crystal; case; theory; remark; monolayer thickness (top atom of the uncoated surface to top atom of the molecules, excluding H) [angstrom]
adsorbate-free α-Al2O3(0001); ordered monolayer of the thiol C10H5F17S (R-SH → RS* + H*, R = 1H,1H,2H,2H-perfluorodecyl, H* on a surface anion), 2-molecule cell, 2.04 molecules/nm²; rev-vdW-DF2; "this kind of calculation missed its lab check; a surface atom has sunk, which raises the work function, and another form may be as low"; 9.7